DFT results

r2SCAN ΔSCF on r2SCAN+rVV10 geometries gives an O atom (in C2H7O3Si; bonded to 2 O) of the adsorbed product of the step O-SiHMe2* + O3 → O-SiMe2(OOOH)* (earlier: SiH2Me2 binds at O-H and loses H as H2) on α-cristobalite SiO2(101) surface with 4.9 single silanol groups per nm² (areal coverage of 0.61 per square nanometer) (remark: not checked against measurements; the product may have lower forms; less sure, as electrons probably drifted into a level that the hole pulls down) a ΔBE(O 1s) relative to the O atom bonded to 2 O atoms in O3(g) of -6.60 eV and a final-state part of the O 1s core-level shift relative to O bonded to 2 O in gas-phase O3 of -1.93 eV.
HSE06 ΔSCF on r2SCAN geometries gives an O atom (of a hydroxyl; neighbours In at 2.22 Å (which has 5 O), In at 2.30 Å (6 O), In at 2.38 Å (6 O); H at 0.980 Å; 0.98 Å from the defect) at interstitial H (charge +1; as a hydroxyl; nearest metals In at 2.4 Å, In at 2.6 Å, In at 2.7 Å, In at 2.9 Å and In at 3.0 Å) in a-In2O3 (remark: a learned potential made the glass; without the cell's charged background, about 0.2 eV higher per unit of positive charge) an O 1s XPS binding energy shift vs. the mean over O atoms in the defect-free film of 1.58 eV.
r2SCAN ΔSCF predicts that an O atom (of a hydroxyl; neighbours Ga at 1.97 Å (which has 5 O), In at 2.22 Å (6 O), In at 2.47 Å (6 O); H at 0.975 Å; 0.97 Å from the defect) at interstitial H (charge +1; as a hydroxyl; nearest metals Ga at 2.4 Å, In at 2.6 Å, Ga at 2.7 Å, Ga at 2.7 Å and In at 3.2 Å) in amorphous In-Ga-Zn oxide (In:Ga:Zn = 3:2:1) (remark: a learned potential made the glass; without the cell's charged background, about 0.2 eV higher per unit of positive charge) has an O 1s XPS binding energy shift vs. the mean over O atoms in the defect-free film of 1.50 eV.
r2SCAN ΔSCF on HSE06 geometries gives an O atom (bonded to 1 Si at 1.64 Å and 2 Hf at 2.26 to 2.39 Å; 3.0 Å from the defect's centre; 1.4 Å into the amorphous HfO2 from the interface) at an O vacancy with added F (charge +1; 0.5 Å into the amorphous HfO2 from the interface) in a stack of HfO2/Si(001) stack (remark: atoms' shifts narrowly missed their lab check; one small model of the interface) an O 1s CLS vs. the same atom with the defect absent of 0.33 eV.
PBEsol ΔSCF on r2SCAN geometries gives an O atom (bonded to 3 Hf at 2.08 to 2.16 Å and 1 Ti at 2.23 Å; 2.9 Å from the defect's centre; 2.2 Å into the monoclinic HfO2(010) from the electrode's outer plane) at an O vacancy (2.2 Å into the monoclinic HfO2(010) from the electrode's outer plane) in a stack of TiN(001)/monoclinic HfO2(010)/TiN(001) capacitor (remark: atoms' shifts narrowly missed their lab check; one small model of the interface; the stack has a lower, rebuilt form; the shift's zero is unsure by a few tenths of an eV) an oxygen 1s core-electron binding energy relative to its average between 3 and 5.5 Å from the metal in defect-free monoclinic HfO2(010) of 0.29 eV, an O 1s initial-state BE shift relative to the average for atoms between 3 and 5.5 Å from the metal in pristine monoclinic HfO2(010) of 0.57 eV and a final-state (screening) component of the O 1s binding-energy shift with respect to the mean peak position 3–5.5 Å from the metal in monoclinic HfO2(010) without the defect of -0.28 eV.
r2SCAN ΔSCF on HSE06 geometries gives an O atom (bonded to 3 Hf at 2.03 to 2.12 Å; 2.8 Å from the defect's centre; 5.8 Å into the amorphous HfO2 from the other interface) at interstitial H (charge -1; 4.2 Å into the amorphous HfO2 from the interface) in a stack of HfO2 on Al2O3 (both amorphous) (remark: atoms' shifts narrowly missed their lab check; one small model of the interface; includes a wider rearrangement of the stack) an O 1s CLS vs. the same atom with the defect absent of -0.12 eV.
HSE06 ΔSCF on r2SCAN geometries predicts that an O atom (of a hydroxyl; neighbours Ga at 1.97 Å (which has 5 O), Ga at 2.09 Å (5 O), Ga at 2.25 Å (5 O); H at 0.964 Å; 0.96 Å from the defect) at interstitial H (charge -1; as a hydroxyl; nearest metals Ga at 2.6 Å, Ga at 2.6 Å, Ga at 2.8 Å, Ga at 2.8 Å and In at 3.0 Å) in amorphous InGaO_x (In/Ga = 1/5) (remark: a learned potential made the glass; the structure isn't a minimum in HSE06; metals trap two of the electrons, and in HSE06 such forms are almost never as stable as charge +1; includes a lasting rearrangement of the glass; without the cell's charged background, about 0.2 eV higher per unit of positive charge) has an O 1s XPS binding energy shift vs. the mean over O atoms in the defect-free film of 1.52 eV.
HSE06 ΔSCF on r2SCAN geometries gives an O atom (neighbours In at 2.09 Å (which has 5 O), In at 2.10 Å (5 O), In at 2.13 Å (5 O), In at 2.26 Å (5 O); 2.72 Å from the defect) at an O vacancy (charge 0; the missing O was bonded to 3 In and 2 Zn; nearest metals In at 1.5 Å, In at 2.3 Å, In at 2.4 Å, Zn at 2.4 Å and Zn at 2.5 Å) in In-Ga-Zn oxide (amorphous, 4:1:1 metal atomic ratio) (remark: not checked against measurements; a learned potential made the glass) an O 1s XPS binding energy shift vs. the mean over O atoms in the defect-free film of 0.58 eV.
HSE06 ΔSCF gives an O atom (bonded to 2 Si at 1.60 Å with an angle of 134°; 3.0 Å from the defect's centre; 5.2 Å into the amorphous SiO2 from the other interface) at interstitial H (charge -1; 6.0 Å into the amorphous SiO2 from the interface) in a stack of SiO2/Si(111) stack (remark: atoms' shifts narrowly missed their lab check; one small model of the interface) an O 1s CLS vs. the same atom with the defect absent of -0.73 eV.
r2SCAN ΔSCF on HSE06 geometries gives an O atom (bonded to 3 Hf at 2.00 to 2.14 Å; 2.7 Å from the defect's centre; 5.0 Å into the amorphous HfO2 from the interface) at interstitial H (charge +1; 5.7 Å into the amorphous HfO2 from the interface) in a stack of HfO2 on InGa3Zn2O8 (both amorphous) (remark: atoms' shifts narrowly missed their lab check; one small model of the interface; includes a wider rearrangement of the stack) an O 1s CLS vs. the same atom with the defect absent of 0.39 eV.
r2SCAN ΔSCF predicts that an O atom (neighbours Ga at 1.91 Å (which has 5 O), In at 2.07 Å (5 O), In at 2.17 Å (5 O); 2.17 Å from the defect) at an O vacancy (charge 0; the missing O was bonded to 3 In and 1 Ga; nearest metals In at 1.8 Å, In at 2.0 Å, Ga at 2.1 Å, In at 2.7 Å and Ga at 3.7 Å) in amorphous In-Ga oxide (In:Ga = 3:1) (remark: not checked against measurements; a learned potential made the glass; it may ionize in a larger cell) has an O 1s XPS binding energy shift vs. the mean over O atoms in the defect-free film of 0.17 eV.
r2SCAN ΔSCF gives an O atom (neighbours Zn at 2.01 Å (which has 4 O), In at 2.07 Å (4 O), In at 2.23 Å (6 O), In at 2.30 Å (6 O); 3.77 Å from the defect) at an O vacancy holding one H (charge -1; as H on metal; the missing O was bonded to 2 In and 1 Ga; nearest metals Ga at 1.6 Å, In at 1.6 Å, In at 2.8 Å, Ga at 3.2 Å and Zn at 3.5 Å) in In-Ga-Zn oxide (amorphous, 2:1:2 metal atomic ratio) (remark: not checked against measurements; a learned potential made the glass; it may ionize in a larger cell; metals trap two of the electrons, and in HSE06 such forms are almost never as stable as charge +1; without the cell's charged background, about 0.2 eV higher per unit of positive charge) an O 1s XPS binding energy shift vs. the mean over O atoms in the defect-free film of 0.32 eV.
HSE06 ΔSCF gives an O atom (bonded to 1 Ga at 1.91 Å, 1 Sn at 2.03 Å and 1 In at 2.14 Å; bonded to the added Sn; 1.5 Å into the amorphous InGaZnO4 from the interface) at Sn on Ga's site with added F (charge 0; 2.8 Å into the amorphous InGaZnO4 from the interface) in a stack of amorphous Al2O3 on amorphous InGaZnO4 (remark: atoms' shifts narrowly missed their lab check; one small model of the interface; includes a wider rearrangement of the stack) a ΔBE(O 1s) vs. the interior mean of defect-free amorphous InGaZnO4 of 0.06 eV.
r2SCAN ΔSCF gives an O atom (neighbours Ga at 1.84 Å (which has 4 O), Zn at 1.93 Å (4 O), In at 2.15 Å (5 O)) in amorphous In-Ga-Zn oxide (In:Ga:Zn = 1:3:2) (defect-free, quenched sample 6) (remark: not checked against measurements; a learned potential made the glass) an O 1s XPS binding energy shift vs. the mean over O atoms in the defect-free film of -0.44 eV.
HSE06 ΔSCF on r2SCAN geometries predicts that an O atom (neighbours Ga at 1.82 Å (which has 4 O), In at 2.06 Å (5 O), In at 2.12 Å (6 O)) in amorphous In-Ga oxide (In:Ga = 1:2) (defect-free, quenched sample 6) (remark: not checked against measurements; a learned potential made the glass) has an O 1s XPS binding energy shift vs. the mean over O atoms in the defect-free film of -0.19 eV.
LAK ΔSCF on r2SCAN geometries predicts that an O atom (neighbours Ga at 1.80 Å (which has 4 O), Zn at 1.96 Å (2 O), In at 2.07 Å (6 O); 2.76 Å from the defect) at an O vacancy with one H 2.4 Å away (charge -1; as H on metal; the missing O was bonded to 1 Ga and 2 Zn; the metals nearest to the vacant site are Zn at 1.5 Å, Ga at 1.6 Å, Zn at 1.6 Å, Zn at 3.5 Å and Ga at 3.6 Å) in amorphous InGaZnO4 with a low mass density of 5.24 g cm⁻³ (remark: not checked against measurements; a learned potential made the glass; metals trap two of the electrons, and in HSE06 such forms are almost never as stable as charge +1; without the cell's charged background, about 0.2 eV higher per unit of positive charge) has an O 1s XPS binding energy shift vs. the mean over O atoms in the defect-free film of -0.46 eV.